First-principles data

r²SCAN gives Rh2O3 (space group R-3c) a density of 7.97 g/cm³, an energy above competing phases of 7 meV/atom and a cohesive energy of 4.77 eV/atom. Experiment gives it a density of 8.2 g/cm³ (hexagonal, 298 K).

r²SCAN gives monoclinic Ag2AlBO4 (space group P21/c, monoclinic) a density of 5.77 g/cm³, an energy above competing phases of 71 meV/atom and a cohesive energy of 5.22 eV/atom.

r²SCAN predicts that monoclinic Nb2V4O9 (space group Cc, monoclinic) has a density of 5.51 g/cm³, an energy above competing phases of 65 meV/atom and a cohesive energy of 6.40 eV/atom.

r²SCAN predicts that triclinic InWO4 (space group P-1, triclinic) (without spin polarization) has a density of 8.45 g/cm³, a cohesive energy of 5.59 eV/atom and a states at Fermi level of 0.492 per eV per atom.

r2SCAN+rVV10 gives orthorhombic Th3CdAs2 (space group Cmcm, orthorhombic) a density of 9.56 g/cm³, a cohesive energy of 5.46 eV/atom and a states at Fermi level of 0.78 per eV per atom.

r²SCAN predicts that orthorhombic Al5N6 (space group Imm2, orthorhombic) has a density of 2.84 g/cm³, an energy above competing phases of 189 meV/atom and a cohesive energy of 5.54 eV/atom.

r²SCAN predicts that MnGaSi (space group P4/mmm) (no spin) has a density of 6.37 g/cm³, a cohesive energy of 3.62 eV/atom and a states at Fermi level of 0.622 per eV per atom.

r2SCAN+U gives hexagonal dimolybdenum trioxide (space group P6322, hexagonal) a density of 6.78 g/cm³ and an energy above competing phases of 106 meV/atom.